First-principles data

| Compound | Symmetry | Theory | Remark | Mixing enthalpy with respect to C2/m Lu4S4TeSe and C2/m La4S4TeSe [meV/atom] |
|---|---|---|---|---|
| La2Lu2S4TeSe | C2, monoclinic | r2SCAN+D4+SOC | doubtful: the cell and its end members may not have kept one structure | 31.24 |